| crystal | space group | case | theory | electronic DOS in a window of about ±0.2 eV centered on the Fermi energy [states/eV per atom] |
|---|---|---|---|---|
| Na2CdPb | F-43m | (110) surface, 8.0 Å film | DFT (PBEsol) | 0.474 |